Simulation summary

hybrid DFT (HSE06) run on 2H-WS2 (P63/mmc), interstitial O (remark: a further charge may be stable; a lower state may be missing; this method missed its lab check) finished: only stable charge = 0.00 e